Task: estimate the DFT (LDA) result for Mn₂IrCo in No. 12 (at 2.5 GPa) (remark: not the ground state).
Answer: N(E) within ~0.2 eV of EF 1.560 states/eV per atom, Fermi velocity averaged over the Fermi surface 2.781 10⁵ m/s and largest on-site spin moment 0.000 μB